With PBE0-D3(BJ)/SMD//B3LYP-D4, we obtain for Si-C bond breaking by aqueous F⁻ etchant on SiC or SiCO (both represented by the SiF3-C(SiH3)3 cluster) (3 additional explicit H₂O, etchant at 1 mol L⁻¹, associative reaction path) (remark: this method missed its lab check; rough, as its top isn't a saddle) a Gibbs free energy of activation ΔG‡ at 25 °C for the greatest climb from the reactants or any previously reached minimum of 89.8 kJ/mol and a log10 k (Eyring, per bond, k in s⁻¹, 25 °C, 1 M etchant) of -2.9.
With ωB97M-V/C-PCM//B3LYP-D4, we obtain for aqueous-phase scission of the tungsten–oxygen bond in WO2(OH)-OWO2OH (a molecular model for WO3) by the HF2⁻ ion (with 3 extra explicit water molecules and 1 M etchant, route where the new group first attaches to the metal) (remark: this method missed its lab check; the metal has fewer neighbors than in many solids, so may react far more easily than its film; the metal may hold too few waters; ωB97M-V's barriers on metals are below measured ones; forms with a further bridge, which can be much lower, were left out) a Gibbs free energy of activation ΔG‡ at 25 °C for the greatest climb from the reactants or any previously reached minimum of 56.7 kJ/mol and a log10 k (Eyring, per bond, k in s⁻¹, 25 °C, 1 M etchant) of 2.9.
Calculations on cleavage of the Si–O bond in Si(CH3)(OH)2-OSiH3, a molecular model of low-k organosilicate glass, by the OH⁻ ion in water (4 additional explicit H₂O, etchant at 1 mol L⁻¹, associative reaction path) with PBE0-D3(BJ)/SMD//B3LYP-D4 (remark: this method missed its lab check) yield a Gibbs free energy of activation ΔG‡ at 25 °C for the greatest climb from the reactants or any previously reached minimum of 71.0 kJ/mol and a log10 k (Eyring, per bond, k in s⁻¹, 25 °C, 1 M etchant) of 0.4.
With LC-ωPBE-D3(BJ)/SMD//B3LYP-D4, we obtain for Si–N bond cleavage in Si(OH)2F-NHSiH3 (a silicon nitride cluster model) by HF2⁻ with NH4⁺ in aqueous solution (associative route in 1 M pre-associated etchant with 3 extra explicit solvent waters) (remark: this method missed its lab check; ωB97M-V's Si-N barriers are far below those from measured etch rates) a Gibbs free energy of activation ΔG‡ at 25 °C for the greatest climb from the reactants or any previously reached minimum of 45.8 kJ/mol and a decadic logarithm of the Eyring–Polanyi rate per bond in s⁻¹ at 25 °C with the pre-formed etchant complex at 1 mol dm⁻³ of 4.8.
Calculations on the reaction of aqueous HF with Si(SiH3)3-H (a cluster model of silicon) that breaks the Si-H bond (6 additional explicit H₂O, etchant at 1 mol L⁻¹, associative reaction path) with ωB97M-V/C-PCM//B3LYP-D4 (remark: this method missed its lab check) yield a Gibbs free energy of activation ΔG‡ at 25 °C for the greatest climb from the reactants or any previously reached minimum of 107.9 kJ/mol and a log10 k (Eyring, per bond, k in s⁻¹, 25 °C, 1 M etchant) of -6.1.
Calculations on the aqueous cleavage of the Si-O bond of Si-OH at a corner of the cage Si4O6, whose other corners bear H (a cluster model of SiO2) by OH⁻ (etchant conc. 1 M, 3 added explicit waters, 2nd alternate to the lowest path located, associative type) with ωB97M-V/SMD//B3LYP-D4 (remark: this method missed its lab check) yield a Gibbs free energy of activation ΔG‡ at 25 °C for the greatest climb from the reactants or any previously reached minimum of 66.3 kJ/mol.
With ωB97M-V/C-PCM//B3LYP-D4, we obtain for the wet-etch step in which aqueous F⁻ together with NH4⁺ breaks the Si-Ge bond of Si(GeH3)2(OH)-GeH3 (cluster model for SiGe) (associative route in 1 M pre-associated etchant with 3 extra explicit solvent waters) (remark: this method missed its lab check; ωB97M-V's barriers for Ge and SiGe are far above those from measured etch rates) a Gibbs free energy of activation ΔG‡ at 25 °C for the greatest climb from the reactants or any previously reached minimum of 46.3 kJ/mol and a decadic logarithm of the Eyring–Polanyi rate per bond in s⁻¹ at 25 °C with the pre-formed etchant complex at 1 mol dm⁻³ of 4.7.
With LC-ωPBE-D3(BJ)/SMD//B3LYP-D4, we obtain for the aqueous cleavage of the Si-O bond of Si(OSiH3)(OH)F-OSiH3 (a cluster model of SiO2) by OH⁻ with N(CH3)4⁺ (3 further explicit waters, etchant at 1 mol/L, its parts already together, associative path) (remark: this method missed its lab check) a Gibbs free energy of activation ΔG‡ at 25 °C for the greatest climb from the reactants or any previously reached minimum of 62.6 kJ/mol and a decadic logarithm of the Eyring–Polanyi rate per bond in s⁻¹ at 25 °C with the pre-formed etchant complex at 1 mol dm⁻³ of 1.8.